First-principles data

[r²SCAN on HSE06 geometries] diamond (carbon), substitutional Hg atom, charge -1, spin 1/2, about C3v symmetry, nucleus: C with 4 C at 1.49 to 1.57 Å, 1.49 Å from the atom with the most spin, mean of 3 alike (remark: in a test radical the isotropic part was over 25% off the all-electron value): isotropic ¹³C hyperfine coupling constant = -19.4 MHz, axial component b of the carbon-13 hyperfine tensor (A∥ = a + 2b) = -0.74 MHz